Computed values

With DFT-r2SCAN, we obtain for V7W2Mo2 in C2/m, No. 12 an average Bader volume of V of 11.4 Å^3, an average Bader volume of W of 20.0 Å^3 and an average Bader volume of Mo of 18.0 Å^3.
With r2SCAN+rVV10, we obtain for Sc3Bi2Te in C2/m a L* of 70, a CIE 1976 a* coordinate of 0.00, a CIELAB yellow-blue coordinate b* of -2 and a chroma C* of 2.
With r2SCAN+U+rVV10, we obtain for KPbFe2Cl8 in P1 an atomic volume of 27.8 Å3/atom.
Calculations on Pd2Pt3Ga in C2/m, No. 12 with DFT-r2SCAN yield a volume-normalised absorption cross-section of a small spherical particle in water over 400–700 nm of 16 μm²/μm³ and a volume-normalised absorption cross-section of a small spherical particle in water over 700–1350 nm of 3.2 μm²/μm³.
Calculations on CaMg5Bi4 in P-3m1, No. 164 with r2SCAN+rVV10 yield an electron effective mass of 0.29 m₀.
Calculations on ZrIr5P in P4/mmm, No. 123 with DFT-r2SCAN yield a bare plasma frequency ωpl of 4.93 eV, a vF,rms of 5.73 ×10⁵ m/s, a λ × ρ0 of 12.7 ×10⁻¹⁶ Ω m², a ħω_p,min of 4.48 eV, a maximum plasma frequency of 5.13 eV and a best-axis ρλ of 12.2 ×10⁻¹⁶ Ω m².
Calculations on NiIr3B3 in R-3, No. 148 with DFT-r2SCAN yield a Ni 3d PDOS per atom integrated over occupied states of 8.7, an occupied Ni 3d band centre relative to EF of -2.82 eV, an Ir 5d PDOS per atom integrated over occupied states of 7.8, an occupied Ir 5d band centre relative to EF of -4.06 eV, a B 2p PDOS per atom integrated over occupied states of 2.5 and an occupied B 2p band centre relative to EF of -5.54 eV.
With r2SCAN+U, we obtain for Li5NiSi2O8 in C2, No. 5 an atomic volume of 10.3 Å3/atom.
Calculations on SrNiIrSi2 in I-4m2, No. 119 with DFT-r2SCAN yield an average Bader charge of Sr of 1.37 e, an average Bader charge of Ni of -0.25 e, an average Bader charge of Ir of -1.91 e and an average Bader charge of Si of 0.39 e.
With r2SCAN+rVV10, we obtain for C9H9BrN2O4 in P-1, No. 2 a second-order elastic constant C44 of 4.8 GPa, a second-order elastic constant C55 of 7.5 GPa, a second-order elastic constant C66 of 3.5 GPa, a second-order elastic constant C14 of -2.1 GPa, a second-order elastic constant C15 of -3.3 GPa and a second-order elastic constant C16 of -3.7 GPa.
With DFT-r2SCAN, we obtain for Mg2Ni2Al3 in C2/m, No. 12 a density of states at the Fermi energy of 0.28 per eV per atom.
Calculations on BaPdCr2O8 in P-3, No. 147 with DFT-r2SCAN yield a bulk modulus B of 29 GPa.